Calculated properties

Task: estimate the CCSD(T)//PBE0-D3(BJ) result for the gas-phase reaction Zn(OiPr)2 → Zn(OiPr) + OiPr (remark: not checked against measurements).
Answer: reaction enthalpy for bond cleavage at 298 K 378.0 kJ/mol

Q: What does ωB97M-V//PBE0-D3(BJ) give for the gas-phase reaction ZrF(OH)3 → ZrF(OH)2 + OH (remark: not checked against measurements)?
A: The reaction enthalpy for bond cleavage at 298 K is 526.6 kJ/mol, the Gibbs energy change on reaction at 298 K and 1 bar is 483 kJ/mol, the Gibbs energy change on reaction at 500 K and 1 bar is 455 kJ/mol and the Gibbs energy change on reaction at 700 K and 1 bar is 428 kJ/mol.

Q: What does PBE0-D3(BJ) give for the gas-phase reaction HfCp2Me2 → HfCp2Me + Me (remark: not checked against measurements)?
A: The reaction enthalpy for bond cleavage at 298 K is 274.3 kJ/mol and the reaction entropy at a temperature of 298 K and a pressure of 1 bar is 180 J/(mol K).

Task: estimate the PBE0-D3(BJ) result for the gas-phase reaction As(NiPr2)3 → As(NiPr2)2 + NiPr2 (remark: not checked against measurements).
Answer: reaction enthalpy for bond cleavage at 298 K 190.0 kJ/mol and reaction entropy at a temperature of 298 K and a pressure of 1 bar 247 J/(mol K)